We ran HSE on a (10-10) film of Ta2Co3Sn (about 13 Å thick (on the ordered crystal's own axes), with Ir for the outermost Co) and found that its D(E) averaged from about 0.2 eV below to about 0.2 eV above E_F is 0.628 states/eV per atom.

When the (100) face of Ca-Zn-Al compound CaZn3Al in I4mm, no. 107 (10.4 Å slab) is calculated with HSE, the D(E) averaged from about 0.2 eV below to about 0.2 eV above E_F is 0.396 states/eV per atom.

When the (100) surface of Ag3In in I4/mmm (8.3 Å film) is calculated with v2-sregTM (remark: doubtful), the D(E) averaged from about 0.2 eV below to about 0.2 eV above E_F is 0.323 states/eV per atom.

When the (110) face of Mg-Mn-Rh compound MgMn2Rh3 in P4/mmm, no. 123 (8.5 Å slab) is calculated with r2SCAN+rVV10, the D(E) averaged from about 0.2 eV below to about 0.2 eV above E_F is 0.949 states/eV per atom, the spin polarization near the Fermi level is 36.74 % and the largest atomic spin magnetic moment is 4.150 Bohr magnetons.

When the (100) face of Ta4MoC4 (tantalum molybdenum carbide) in I4/m, no. 87 (6.9 Å slab) is calculated with r²SCAN, the D(E) averaged from about 0.2 eV below to about 0.2 eV above E_F is 0.481 states/eV per atom.

We ran r²SCAN on the (100) face of Hf-Rh-In compound Hf2Rh2In in P4/mbm, no. 127 (11.3 Å slab) (remark: doubtful) and found that its D(E) averaged from about 0.2 eV below to about 0.2 eV above E_F is 0.475 states/eV per atom.

When the (100) surface of YPd2Ge2 in I4/mmm (6.3 Å film) is calculated with GGA-PBEsol, the D(E) averaged from about 0.2 eV below to about 0.2 eV above E_F is 0.776 states/eV per atom.

We ran HSE on the (100) NiAg2Sr2O2Se2 surface in I4/mmm, no. 139 (4.0 Å slab) and found that its D(E) averaged from about 0.2 eV below to about 0.2 eV above E_F is 0.170 states/eV per atom, its spin polarization near the Fermi level is -53.18 % and its largest atomic spin magnetic moment is 1.470 Bohr magnetons.

When the (110) face of Hf2ZrO (hafnium zirconium oxide) in Pnna, no. 52 (9.4 Å slab) is calculated with MS1, the D(E) averaged from about 0.2 eV below to about 0.2 eV above E_F is 0.811 states/eV per atom.

When the (100) surface of Ta2NbGe2 in P4/mbm (6.8 Å film) is calculated with GGA-PBEsol, the D(E) averaged from about 0.2 eV below to about 0.2 eV above E_F is 0.931 states/eV per atom.

When the (100) surface of MgAuCu2 in I4/mmm (3.9 Å film) is calculated with GGA-PBEsol, the D(E) averaged from about 0.2 eV below to about 0.2 eV above E_F is 0.425 states/eV per atom.

We ran WC on a thin film exposing the (110) face of Pd-Cd compound PdCd (about 11 Å thick, with mercury in place of the outermost cadmium) (remark: doubtful) and found that its D(E) averaged from about 0.2 eV below to about 0.2 eV above E_F is 0.450 states/eV per atom.

When the (001) face of Y-Ni-In compound YNiIn2 in Cmcm, no. 63 (10.9 Å slab) is calculated with HSE, the D(E) averaged from about 0.2 eV below to about 0.2 eV above E_F is 0.604 states/eV per atom.

We ran r²SCAN on the (001) face of Y-Ir-Sn compound YIrSn in Pnma, no. 62 (8.0 Å slab) (remark: doubtful) and found that its D(E) averaged from about 0.2 eV below to about 0.2 eV above E_F is 0.604 states/eV per atom.

We ran HSE on the (101) face of Mo-Ni compound MoNi4 in I4/m, no. 87 (11.9 Å slab) and found that its D(E) averaged from about 0.2 eV below to about 0.2 eV above E_F is 0.534 states/eV per atom.

When the Pd-Cu-In compound Pd2CuIn4 in R-3m, no. 166 is calculated with vdW-DF3-opt2, the D(E) averaged from about 0.2 eV below to about 0.2 eV above E_F is 0.420 states/eV per atom.

We ran SOGGA on the (11-20) face of Sc2C (scandium carbide) in P-3m1, no. 164 (11.5 Å slab) and found that its D(E) averaged from about 0.2 eV below to about 0.2 eV above E_F is 0.861 states/eV per atom.

When the In-Al compound InAl5 in P4/mmm, no. 123 is calculated with GAM, the D(E) averaged from about 0.2 eV below to about 0.2 eV above E_F is 0.404 states/eV per atom.

When the (11-20) surface of ScAuSi in P-6m2 (4.2 Å film) is calculated with HSE, the D(E) averaged from about 0.2 eV below to about 0.2 eV above E_F is 0.506 states/eV per atom.

We ran r2SCAN+SOC on the (110) face of Sc-Rh-Ga compound Sc4RhGa3 in P4/mmm, no. 123 (9.3 Å slab) and found that its D(E) averaged from about 0.2 eV below to about 0.2 eV above E_F is 0.672 states/eV per atom.

When the (100) face of Hf2TaNbO8 (hafnium tantalum niobium oxide) in Cmm2, no. 35 (10.2 Å slab) is calculated with r²SCAN (remark: doubtful: a label or description may not fit the structure that was computed), the D(E) averaged from about 0.2 eV below to about 0.2 eV above E_F is 0.349 states/eV per atom.

When the (101) face of Ti-Ni-Zn compound Ti4NiZn in P4/mmm, no. 123 (11.4 Å slab) is calculated with WC, the D(E) averaged from about 0.2 eV below to about 0.2 eV above E_F is 0.975 states/eV per atom.

We ran DFT-LDA on a thin film exposing the (001) face of Pd-Ni compound PdNi (~9 Å thick ({311} of the parent cubic lattice), outermost Pd replaced by Pt) and found that its D(E) averaged from about 0.2 eV below to about 0.2 eV above E_F is 1.647 states/eV per atom, its spin polarization near the Fermi level is -52.72 % and its largest atomic spin magnetic moment is 0.761 Bohr magnetons.

We ran optPBE-vdW on TbB6 (terbium boride) in Pm-3m, no. 221 and found that its D(E) averaged from about 0.2 eV below to about 0.2 eV above E_F is 1.888 states/eV per atom, its spin polarization near the Fermi level is -96.24 % and its largest atomic spin magnetic moment is 5.506 Bohr magnetons.

We ran HSE on the Sc-Ru-Pd-Ga compound Sc4Ru2PdGa in R-3m, no. 166 and found that its D(E) averaged from about 0.2 eV below to about 0.2 eV above E_F is 0.300 states/eV per atom.

When the (010) surface of CaNi2P4 in Fddd (4.6 Å film) is calculated with GGA-PBEsol (remark: doubtful), the D(E) averaged from about 0.2 eV below to about 0.2 eV above E_F is 0.462 states/eV per atom.

We ran r²SCAN on the (100) face of ZrMo2B4 (zirconium molybdenum boride) in Immm, no. 71 (7.8 Å slab) and found that its D(E) averaged from about 0.2 eV below to about 0.2 eV above E_F is 0.436 states/eV per atom.

When hcp Ru in P6_3/mmc, no. 194 is calculated with MS-B86bl, the D(E) averaged from about 0.2 eV below to about 0.2 eV above E_F is 0.773 states/eV per atom and the average Fermi velocity is 6.650 10⁵ m/s.

We ran GGA-PBEsol on the (101) face of ScZrTe (scandium zirconium telluride) in P4/nmm, no. 129 (10.9 Å slab) and found that its D(E) averaged from about 0.2 eV below to about 0.2 eV above E_F is 1.164 states/eV per atom.

We ran HSE on the (100) face of Nb-Mo compound NbMo4 in I4/m, no. 87 (3.5 Å slab) and found that its D(E) averaged from about 0.2 eV below to about 0.2 eV above E_F is 0.744 states/eV per atom.

We ran r²SCAN on a sheet of TaGeTe4 in Cmc21 (1 layer) (remark: doubtful) and found that its D(E) averaged from about 0.2 eV below to about 0.2 eV above E_F is 0.410 states/eV per atom.

We ran GGA-PBEsol on the (100) face of Mg-Pt-Ga compound Mg4Pt2Ga3 in C2/m, no. 12 (13.6 Å slab) and found that its D(E) averaged from about 0.2 eV below to about 0.2 eV above E_F is 0.307 states/eV per atom.